With r2SCAN ΔSCF on r2SCAN+rVV10 geometries, we obtain for a surface Al atom (bonded to 3 N and F; 1.8 Å below the adsorbate-free surface's top heavy atom) beside intact adsorbed WF6 on AlN(0001) with 3/4 ML of F (1 ML = one per top-layer Al atom) (coverage 1.00 × 10¹⁴ cm⁻²) (remark: its lab check passed, but had no case like this; the slab has an unscreened polarization field; the slab's own field lowers the top's lines by roughly 0.55 eV against the substrate's; its calibration, in a metal, may not carry over; a bond of the surface opens) an EB(Al 2p3/2) (adsorbate-free surface E_vac = 0, calibrated to one experimental line) of 80.93 eV.

Calculations on a C atom (in C2H6In; bonded to 3 H and In; C-In 2.14 Å) of the adsorbed product of the step O-H* + InMe3 → O-InMe2* + CH4 on In2O3(111) (bixbyite, hydroxylated, bridging OH: 3.4 nm⁻²) (coverage 0.56 × 10¹⁴ cm⁻²) with r2SCAN+rVV10 (remark: the product may have lower forms) yield a r(C-H) of 1.09 Å and a vertical position with respect to the top non-H surface atom prior to adsorption of 2.2 Å.

With RPBE, we obtain for interstitial N next to a vacancy of Zr in ZrSi (Cmcm) (remark: not checked against measurements) a formation energy relative to the most stable N site in the extreme Zr-rich limit, where a native defect has zero formation energy of 5.90 eV, a formation energy relative to the most stable N site in the extreme Si-rich limit, where a native defect has zero formation energy of 0.28 eV and a relative formation energy of N (most stable site = 0) at chemical potentials midway between the two limits of 2.39 eV.

With DFT-HSE06, we obtain for the Sc–N complex (Sc_Ga–N_i) in wurtzite gallium nitride (charge 0, spin 1/2, about C1 symmetry, nucleus: Ga with 4 N at 1.92 to 1.94 Å, 2.75 Å from the atom with the most spin) a ⁶⁹Ga quadrupolar coupling constant CQ of 19.8 MHz, a ηQ of 0.61, an atomic spin population (Voronoi partitioning) of 0.028 electrons, a net s-electron spin within the atom's projector augmented-wave sphere of 0.009 electrons, an atomic p spin population ρp (PAW sphere) of 0.025 electrons and a d-projected spin magnetization within the atom's PAW sphere of 0.007 electrons.

With DD-PBE0 on HSE06 geometries, we obtain for vanadium incorporated on the Zr sublattice in monoclinic zirconia (#14) (charge state 0, total spin 1/2, approximate point group C1) a total spin-up minus spin-down population of the O atoms of -0.01 electrons, a total spin-up minus spin-down population of the V atoms of 1.00 electrons and a total spin-up minus spin-down population of the Zr atoms of 0.01 electrons.

With DD-PBE0 on HSE06 geometries, we obtain for the F–W complex (F_O–W_Hf) in ordered Hf0.5Zr0.5O2 (#7) (polar orthorhombic phase, Hf and Zr in alternate (001) planes, charge 0, spin 3/2, on the O site with 2 Hf and 1 Zr at a mean 2.11 Å, about C1 symmetry, nucleus: W with 5 O at 2.04 to 2.16 Å and 1 F at 2.20 Å, part of the defect and with the most spin) (remark: transition-metal guests' couplings missed their lab check; much of the isotropic part may be the PAW potential's error; the PAW potential made test molecules' isotropic parts too large; the orbital term is left out, and may be large; the isotropic part lacks core polarization) an isotropic component of the ¹⁸³W hyperfine interaction of -152 MHz.

Calculations on the band of the Mo-C stretch of CH2 bonded to C and Mo (one mode per cell) at the reacting site after the step O-MoCl4* + BEt3 → O-MoEtCl3* + BEt2Cl (earlier: MoCl5 binds at O-H and loses Cl as HCl) on Q³ α-cristobalite SiO2(101) surface (4.9 SiOH nm⁻²) (in-plane cell area of 1.6 nm²) with DFT-PBEsol (remark: such values missed their lab check in r2SCAN+rVV10; the product may have lower forms) yield a harmonic normal-mode frequency of 511 cm-1.

With DFT-PBEsol, we obtain for antisite disorder in orthorhombic calcium monosilicide (CaSi) (#63) (long-range order parameter S = 0.75, with 1 fully ordered and 0 fully disordered) (remark: the lattice partly rebuilt itself on relaxing; a cell changed shape, which a film might not allow) a typical nearest-neighbour Ca–Ca separation of 3.46 Å, a typical nearest-neighbor distance from Ca to Si of 2.94 Å and a typical nearest-neighbour Si–Si separation of 2.42 Å.